Formula & System & Method & Remark & Result \\
\hline
bare monoclinic ZrO2(-111) & C atom (in C4F4; bonded to 2 C and F) of reacted hexafluorobutadiene (split into C4F4 (on O and Zr) and 2 × F (on Zr)), coverage 0.75 per nm² & r²SCAN+rVV10 & other products may be lower & C-C bond length (min) 1.33 Å; longest C–C bond length 1.44 Å; bonded C–F distance 1.35 Å; vertical distance above the highest heavy atom of the adsorbate-free surface 1.7 Å \\
bare W(110) & C atom (in C6H5S; bonded to 2 C and S, and to W of the surface) of reacted PhSH (split into C6H5S (on W) and H (on W)), coverage 0.88 per nm² & r²SCAN+rVV10 & other products may be lower & C-C bond length (min) 1.44 Å; longest C–C bond length 1.45 Å; bonded C–S distance 1.83 Å; C(adsorbate)-W(surface) bond distance 2.16 Å; vertical distance above the highest heavy atom of the adsorbate-free surface 2.2 Å \\
clean (110) surface of RuAl & C atom (in C8H10O2Ru; bonded to 3 C and Ru; one of 2 alike) of reacted tricarbonyl(2,3-dimethylbutadiene)ruthenium (split into C8H10O2Ru (on Al and Ru) and CO (on Ru)), surface concentration Γ = 1.00 nm⁻² & r²SCAN+rVV10 & other products may be lower & C-C bond length (min) 1.41 Å; longest C–C bond length 1.50 Å; bonded C–Ru distance 2.21 Å; vertical distance above the highest heavy atom of the adsorbate-free surface 4.2 Å \\
(2×1)-reconstructed Si(100) surface with each dimer atom capped by one H & C atom (in C13H17HfO; bonded to 3 C and Hf; one of 2 alike) of the adsorbed product of the step Si-H* + Hf(MeCp)2Me(OMe) → Si-Hf(MeCp)2(OMe)* + CH4, surface concentration Γ = 0.85 nm⁻² & r²SCAN+rVV10 & the product may have lower forms & C-C bond length (min) 1.40 Å; longest C–C bond length 1.49 Å; bonded C–Hf distance 2.54 Å; vertical distance above the highest heavy atom of the adsorbate-free surface 3.3 Å \\
SiO$_{2}$ (amorphous, Si-CH$_{3}$ coverage 4.1 nm⁻²) & C atom (in C5H2F6O2; bonded to 2 C and O) of reacted hexafluoroacetylacetone (enol) (turned into C6H5F6O2 (with CH3 from the slab, on Si)), surface concentration Γ = 0.69 nm⁻² & r²SCAN+rVV10 & one small patch, and a learned potential made the glass; other products may be lower & C-C bond length (min) 1.34 Å; longest C–C bond length 1.51 Å; bonded C–O distance 1.34 Å; vertical distance above the highest heavy atom of the adsorbate-free surface -1.0 Å \\
hydroxylated monoclinic HfO2(-111), with 2.3 terminal OH and 2.3 bridging OH per nm² & C atom (bonded to 3 C and Hf; one of 2 alike) of intact adsorbed Hf(MeCp)2Me(OMe), coverage 0.76 per nm² & r²SCAN+rVV10 & - & C-C bond length (min) 1.41 Å; longest C–C bond length 1.49 Å; bonded C–Hf distance 2.61 Å; vertical distance above the highest heavy atom of the adsorbate-free surface 2.6 Å \\
diamond(100)-(2×1), with one H on each dimer atom & surface C atom (bonded to 4 C; 1.6 Å below the surface's top heavy atom; one of 8 alike) & r²SCAN+rVV10 & - & C-C bond length (min) 1.56 Å; longest C–C bond length 1.58 Å \\
bare (001) surface of C54-TiSi$_{2}$ & C atom (bonded to 2 C and F) of intact adsorbed hexafluorobutadiene, surface concentration Γ = 0.64 nm⁻² & r²SCAN+rVV10 & the thin slab distorts; the surface is metastable, as it has a lower form; at best metastable, as a reacted form is lower & C-C bond length (min) 1.34 Å; longest C–C bond length 1.45 Å; bonded C–F distance 1.35 Å; vertical distance above the highest heavy atom of the adsorbate-free surface 3.1 Å \\